Simulation summary

- amorphous Al2O3 with an amorphous HfO2 overlayer, Hf atom (bonded to 1 H at 1.91 Å and 6 O at 2.04 to 2.19 Å; bonded to the added H; 3.3 Å into the amorphous HfO2 from the interface) at interstitial H (charge -1; 3.5 Å into the amorphous HfO2 from the interface) in a stack: r²SCAN ΔSCF on HSE06 geometries (remark: atoms' shifts narrowly missed their lab check; one small model of the interface; includes a wider rearrangement of the stack; the frozen core made Hf's shifts 21% too large in test molecules) defect-induced shift in the Hf 4f binding energy of the same atom -0.53 eV
- monoclinic HfO2 (space group P21/c), La on Hf's site next to a vacancy of O, charge -1, on the O site with 3 Hf at 2.04 to 2.14 Å, atom: Hf with 6 O at 2.08 to 2.34 Å, 2.0 Å from the defect: HSE06 ΔSCF on r²SCAN geometries (remark: such values missed their lab check, which had only other elements; the frozen core may make Hf's shifts 10 to 20% too large) EB(Hf 4f) − EB(Hf 4f, perfect crystal) -0.90 eV